- ordered Ga$_{0.5}$Al$_{0.5}$As [P3m1], (11$\bar{2}$0) surface, 16.0 Å thick: r2SCAN+D4 specific surface energy 0.8 J m⁻²
- AlGaO3 [R3c], (11-20) surface, 9.7 Å film: SevenNet-l3i5 (machine-learned potential) specific surface energy 1.5 J m⁻²